{"formula": "potassium palladium nickel hydride (K2PdNiH6)", "sg": "No. 164", "case": "(11-20) surface plane, d_slab = 8.4 Å", "xc": "GAM", "remark": "doubtful", "WF [eV]": 2.47}